{"compound": "α-cristobalite SiO2(101) with 4.9 single silanols per nm²", "system": "band of the Si-O stretch of OH bonded to Si and Zn (one mode per cell) at the reacting site before the step Zn-O-H* + HfCl4 → Zn-O-HfCl3* + HCl (earlier: ZnMe2 binds at O-H and loses Me as CH4, then H2O replaces the grafted group's Me with OH, releasing CH4), 1.6 nm² cell", "method": "PBEsol", "remark": "not checked against measurements", "IR intensity per cell with the field normal to the surface [km/mol]": 26}
{"compound": "a-InGaZnO4 terminated by OH at an areal density of 6.9 nm⁻²", "system": "band of the O-H stretch of OH bonded to Ga (one mode per cell) at the reacting site before the step O-HfCl3* + H2O → O-HfCl2(OH)* + HCl (earlier: HfCl4 binds at O-H and loses Cl as HCl), A_cell = 1.2 nm²", "method": "PBEsol", "remark": "not checked against measurements; one small patch, and a learned potential made the glass; other bonds also changed, which the equation doesn't show; rough, from few k-points", "infrared intensity per cell, sum of the two in-plane polarizations [km/mol]": 15}
{"compound": "(2×1)-reconstructed Ge(100) surface with each dimer capped by one OH and one H and all OH on the same side of the row", "system": "band of the Ge-O stretch of OH bonded to Ge (4 modes per cell) at the reacting site before the step O-H* + SiMe3(NMe2) → O-SiMe3* + HNMe2, A_cell = 1.3 nm²", "method": "PBEsol", "remark": "not checked against measurements; rough, from few k-points", "infrared intensity per cell, sum of the two in-plane polarizations [km/mol]": 140}
{"compound": "a-HfO2 terminated by OH at an areal density of 6.7 nm⁻²", "system": "band of the antisymmetric Hf-O stretch of O bonded to two Hf (one mode per cell) at the reacting site before the step O-HfCl3* + H2O → O-HfCl2(OH)* + HCl (earlier: HfCl4 binds at O-H and loses Cl as HCl), A_cell = 1.2 nm²", "method": "rev-vdW-DF2", "remark": "not checked against measurements; one small patch, and a learned potential made the glass", "IR intensity per cell with the field normal to the surface [km/mol]": 53}
{"compound": "Si(100)-(2×1), with one H on each dimer atom", "system": "band of the antisymmetric C-H stretch of CH3 bonded to O (mixed with the symmetric C-H stretch of CH3 bonded to C; 2 modes per cell) at the reacting site after the step Si-H* + Hf(MeCp)2Me(OMe) → Si-Hf(MeCp)2(OMe)* + CH4, 1.2 nm² cell", "method": "PBEsol", "remark": "not checked against measurements; the product may have lower forms; rough, from few k-points", "infrared intensity per cell, sum of the two in-plane polarizations [km/mol]": 46}
{"compound": "Si0.5Ge0.5(100), with OH on each dimer's Si and H on its Ge, on alternate sides of the row", "system": "band of the antisymmetric C-H stretch of CH3 bonded to N (the lower in wavenumber of 2 such; 8 modes per cell) at the reacting site after the step O-H* + Hf(NMe2)4 → O-Hf(NMe2)3* + HNMe2, 1.2 nm² cell", "method": "rev-vdW-DF2", "remark": "not checked against measurements; one random arrangement of the alloy; the product may have lower forms", "IR intensity per cell with the field normal to the surface [km/mol]": 170}
{"compound": "β-Si3N4(0001) with 6.0 NH2 and 6.0 NH per nm²", "system": "band of the rock of NH2 bonded to Si (one mode per cell) at the reacting site after the step N-HfCl2(NH2)* + NH3 → N-HfCl(NH2)2* + HCl (earlier: HfCl4 binds at N-H and loses Cl as HCl, then NH3 replaces the grafted group's Cl with NH2, releasing HCl), 1.5 nm² cell", "method": "rev-vdW-DF2", "remark": "not checked against measurements; the product may have lower forms; less sure, as it couples to atoms that were held", "IR intensity per cell with the field normal to the surface [km/mol]": 0.0}
{"compound": "hydroxylated α-Al2O3(0001) slab bearing 15.3 bridging OH per square nanometer of surface", "system": "band of the bend of OH bonded to two Al (the 4th highest in wavenumber of 4 such; one mode per cell) at the reacting site before the step Ru(chd)(CO)3 → Ru(chd)(CO)2* + CO (chd = 1,3-cyclohexadiene), A_cell = 1.4 nm²", "method": "r2SCAN+rVV10", "remark": "not checked against measurements; less sure, as it couples to atoms that were held", "IR intensity per cell with the field normal to the surface [km/mol]": 4.3}